chalcopyrite BeGeP2, (211) face / r2SCAN / surface energy 1.22 J/m²
Dy2Mo2O7 in #227, (111) face / r2SCAN / surface energy 1.15 J/m²
SrCaSn in #62, (112) face / r²SCAN+rVV10 / surface energy 0.82 J/m²
HgFe2O4 in #227, (210) face / r2SCAN (remark: may be polar) / surface energy 0.95 J/m²
Tl3OCl in #194, (10-11) face / r²SCAN+rVV10 / surface energy 0.31 J/m²
LiCa4B3N6 in #229, (111) face / r2SCAN (remark: perhaps lowered by a distortion) / surface energy 1.41 J/m²
3C-SiC, (111) face / r2SCAN (remark: may be polar) / surface energy 4.25 J/m²; vs observed: SiC (phase not stated): mean surface energy 2.8 J/m² (ceramic)
SrCa2Sb2 in #164, (20-21) face / r2SCAN / surface energy 0.59 J/m²
TiMnPt2 in #123, (100) face / r2SCAN / surface energy 2.15 J/m²
ScAuGe in #186, (0001) face / r2SCAN / surface energy 1.31 J/m²
Cu2Al6O5(BO3)4 in #8, (10-1) face / r2SCAN / surface energy 0.96 J/m²
Ti2TaSn in Cmcm, (110) surface / r2SCAN / surface energy 1.62 J/m²
NaAcS2 in R-3m, (10-14) surface / r²SCAN+rVV10 / surface energy 0.54 J/m²
Ti6In2O in #12, (22-1) face / r2SCAN / surface energy 1.64 J/m²
BiGeSe in #12, (100) face / r²SCAN+rVV10 / surface energy 0.20 J/m²
Cu2ZnSe2S in Cmc21, (010) surface / r2SCAN / surface energy 0.43 J/m²